{"compound": "Ga2GeSe4", "space_group": "P-3m1", "method": "r2SCAN+D4", "ρ [g/cm^3]": 5.06}